Calculated properties

YNiH3 (Cmcm) / r2SCAN meta-GGA / volume 9.3 Å³ per atom